First-principles data

With GGA-PBEsol, we obtain for orthorhombic-I HfO₂ (+1.6% (100) biaxial strain, out-of-plane dimension fixed) a mean in-plane stress, positive in tension of 7.432 GPa.

Calculations on ZnSnO3 (R32) (+2.4% biaxial strain in the (0001) plane, other dimensions held) with GGA-PBE yield a mean in-plane stress, positive in tension of 8.166 GPa.

Calculations on orthorhombic WMoSTe₃ (No. 44) (-3% (010) biaxial strain, out-of-plane dimension fixed) with rev-vdW-DF2 yield a mean in-plane stress, positive in tension of -6.052 GPa.

Calculations on hcp Cu (+1.6% (0001) biaxial strain, out-of-plane dimension fixed) with PBE+D3(BJ) (remark: doubtful) yield a mean in-plane stress, positive in tension of 6.421 GPa.

Calculations on high quartz (SiO₂) ((101̄0)-plane biaxial strain: +1.6%) with GGA-PBE yield a mean in-plane stress, positive in tension of 3.314 GPa.

Calculations on MoC (P3m1) (+1.5% biaxial strain in the (0001) plane) with LDA yield a mean in-plane stress, positive in tension of 8.945 GPa.

Calculations on cubic PrYAl₄ (No. 216) ((001)-plane biaxial strain: +2%) with GGA-PBE yield a mean in-plane stress, positive in tension of 3.089 GPa.

With LDA, we obtain for cubic BaSrTi₂O₆ (No. 225) ((001)-plane biaxial strain: -1.5%) a mean in-plane stress, positive in tension of -6.550 GPa.

Calculations on hexagonal ordered W₀.₄Mo₀.₆N (No. 187) ((0001)-plane biaxial strain: -1.6%) with GGA-PBEsol yield a mean in-plane stress, positive in tension of -12.02 GPa.

With GGA-PBE, we obtain for tetragonal Hf₂SnSiO₈ (No. 119) ((100)-plane biaxial strain: -2%) a mean in-plane stress, positive in tension of -9.319 GPa.

Calculations on tetragonal LaYPt₄Ga₄ (No. 99) ((001)-plane biaxial strain: +2%) with GGA-PBEsol yield a mean in-plane stress, positive in tension of 0.992 GPa.

Calculations on monoclinic Sn₂ZnO₃ (No. 12) ((001)-plane biaxial strain: +2%) with r²SCAN yield a mean in-plane stress, positive in tension of 2.996 GPa.

Calculations on monoclinic ordered Ge₀.₂₅Si₀.₇₅ (No. 6) ((001)-plane biaxial strain: -4.5%) with GGA-PBE yield a mean in-plane stress, positive in tension of -10.06 GPa.

With GGA-PBEsol, we obtain for Ge3Si3N8 (P-6) (+1% biaxial strain in the (0001) plane) a mean in-plane stress, positive in tension of 4.606 GPa.

With GGA-PBE, we obtain for orthorhombic HfMoWTiO₈ (No. 47) ((100)-plane biaxial strain: -2%) a mean in-plane stress, positive in tension of -4.245 GPa.

Calculations on orthorhombic ordered Cd₀.₁Zn₀.₉ (No. 38) (+1.5% (001) biaxial strain, out-of-plane dimension fixed) with GGA-PBEsol yield a mean in-plane stress, positive in tension of 2.658 GPa.

With rev-vdW-DF2, we obtain for monoclinic ordered MoTe₁.₇₅S₀.₂₅ (No. 8) ((001)-plane biaxial strain: -3%) a mean in-plane stress, positive in tension of -3.558 GPa.

With GGA-PBE, we obtain for alpha-Si₃N₄ (+1.5% (0001) biaxial strain, out-of-plane dimension fixed) a mean in-plane stress, positive in tension of 7.687 GPa.

With GGA-PBEsol, we obtain for orthorhombic ordered W₀.₇₅Mo₀.₂₅O₃ (No. 25) ((001)-plane biaxial strain: -4.5%) a mean in-plane stress, positive in tension of -16.26 GPa.

With GGA-PBEsol, we obtain for TaWCo6 (P-6m2) (-2.4% biaxial strain in the (11-20) plane) (remark: doubtful) a mean in-plane stress, positive in tension of -13.98 GPa.

With GGA-PBEsol, we obtain for trigonal Cd₂Zn₂S₃Se (No. 156) (+3% (0001) biaxial strain, out-of-plane dimension fixed) a mean in-plane stress, positive in tension of 3.852 GPa.

Calculations on trigonal InTe₂ (No. 164) ((001)-plane biaxial strain: -1%) with PET-MAD-S 1.6 (machine-learned potential) yield a mean in-plane stress, positive in tension of -0.689 GPa.

With GGA-PBEsol, we obtain for tetragonal Sr₂HfTiO₆ (No. 87) (-1.5% (001) biaxial strain, out-of-plane dimension fixed) a mean in-plane stress, positive in tension of -6.051 GPa.

Calculations on tetragonal W₂Si₃C₅ (No. 119) ((001)-plane biaxial strain: -3%) with GGA-PBEsol yield a mean in-plane stress, positive in tension of -11.54 GPa.

Calculations on BaSrHf2O6 (P4/mmm) (+1.5% biaxial strain in the (001) plane) with GGA-PBEsol yield a mean in-plane stress, positive in tension of 5.635 GPa.

With GGA-PBE, we obtain for hexagonal Sr₂Ag₅Zn₅ (No. 183) (+1.5% (0001) biaxial strain, out-of-plane dimension fixed) a mean in-plane stress, positive in tension of 1.788 GPa.

Calculations on zinc blende CdO ((001)-plane biaxial strain: +0.75%) with LAK yield a mean in-plane stress, positive in tension of 0.352 GPa.

Calculations on monoclinic Ge₂BiSbTeSe₄ (No. 8) ((100)-plane biaxial strain: -3.6%) with GGA-PBEsol yield a mean in-plane stress, positive in tension of -4.811 GPa.

Calculations on Al2AsSb (R3m) (-1.5% biaxial strain in the (0001) plane) with LDA yield a mean in-plane stress, positive in tension of -2.122 GPa.

With r²SCAN, we obtain for trigonal ordered Hg₀.₂₅Zn₀.₇₅Te (No. 156) (+3% (112̄0) biaxial strain, out-of-plane dimension fixed) a mean in-plane stress, positive in tension of 2.909 GPa.

With r²SCAN, we obtain for rhombohedral Na₂Hf₃Cl₈ (No. 160) (+4.5% (112̄0) biaxial strain, out-of-plane dimension fixed) a mean in-plane stress, positive in tension of 2.974 GPa.

With r²SCAN, we obtain for trigonal ScCu₂InO₄ (No. 164) ((0001)-plane biaxial strain: -3%) a mean in-plane stress, positive in tension of -7.301 GPa.